[HSE06 hybrid DFT] BaGaPbH in P3m1: calculated bandgap = 0.00 eV
[r2SCAN+rVV10] Rb2Pt in P63/mmc: calculated bandgap = 1.78 eV
[r2SCAN meta-GGA] SrIn in Pm-3m: calculated bandgap = 0.00 eV
[HSE06 hybrid DFT] K2SrMgI4Br2 in Cmc21: calculated bandgap = 4.79 eV